Computed values

Within r2SCAN meta-GGA, a Ge(110) slab is found to have a surface formation energy of 1.21 J m⁻². Experimentally, Ge (Fd-3m) has a surface energy of 1.06 J/m² ({111} implied).
Ac₂InO₂ (space group I4/mmm, #139) was studied in r2SCAN meta-GGA, where its largest atomic magnetic moment equals 0.71 Bohr magnetons, its saturation magnetic polarisation J_s equals 0.00 T and its energy of the lowest non-ferromagnetic order relative to the ferromagnetic state equals -51 meV per magnetic atom.
Within r2SCAN+U, CaNiSi₂O₆ clinopyroxene is found to have a shear modulus G of 70 GPa and a Young's modulus of 176 GPa.
Al₂W₃N₆ (space group P6₃22, #182) was studied in r2SCAN meta-GGA, where its B_0 equals 300 GPa.
Mg₂TiO₃ (space group R3m, #160) was studied in r2SCAN meta-GGA, where its ΔH_f equals -2.84 eV/atom.
Within r2SCAN meta-GGA, a FeRuIrGe(100) slab (space group P4/nmm, #129) is found to have a vacuum work function of 4.84 eV.
BaSr₄Te₅ (space group C2/m, #12) was studied in HSE06 hybrid DFT, where its ΔH_f equals -1.97 eV/atom.
NaCa2Mn2V3O12 (space group I41/acd) was studied in r2SCAN+U, where its V/N equals 12.3 Å³/atom.
LuSiO₂(BO₃) (space group P2₁/c, #14) was studied in r2SCAN meta-GGA, where its V/N equals 11.6 Å³/atom.
Within the study of a defect in DD-RSH-CAM (with r2SCAN's lattice and size correction), a vacancy on the S sublattice in ZnBeS₂ (space group I-42d, #122) is found to have an anion vacancy donor level below the conduction band minimum (DD-RSH-CAM) of 2.56 eV, an acceptor charge transition level (CTL) of the defect above E_V in DD-RSH-CAM of 4.33 eV and a depth of the deepest CTL from the closest band edge (DD-RSH-CAM functional) of 2.15 eV.
Within HSE06 hybrid DFT, Rb₂GdScO₄ (space group P2/m, #10) is found to have a magnetic moment per atom of 0.00 μB per atom.
Within r2SCAN meta-GGA, Nb₂Fe₃Co₉P₇ (space group P-6, #174) is found to have a magnetic moment per atom of 0.49 μB per atom.